First-principles data

At the ωB97X-D3(BJ) level, gaseous Rh(SiH3)(CO)4 (name: tetracarbonyl(silyl)rhodium) shows a largest C–Rh–Si bond angle of 180 degrees.

According to ωB97X-D3(BJ), gaseous Rh(SiH3)(CO)3⁺ (doublet, cation of: tricarbonyl(silyl)rhodium) has a largest C–Rh–Si bond angle of 97 degrees.